Within transition-state theory on r2SCAN+rVV10 (no better than guessing on published processes), the initial uptake of tetrakis(dimethylamido)hafnium after the inhibitor bis(dimethylamino)dimethylsilane (100 Pa; a layer with a one-molecule gap in each cell wherever it stays) on bare W(110) versus amorphous Al2O3 with 7.2 OH per nm² (precursor at 10 Pa) (remark: this method missed its lab check on sticking probabilities; first steps on ideal surfaces, not a film's selectivity; one patch of a glass that a learned potential made; the slab has a lower form; this approach missed its lab check on selectivity; uptake on W(110) may be too high) is found to have an orders of magnitude by which uptake on W(110) is faster than on Al<sub>2</sub>O<sub>3</sub> at 150 °C of 0.0.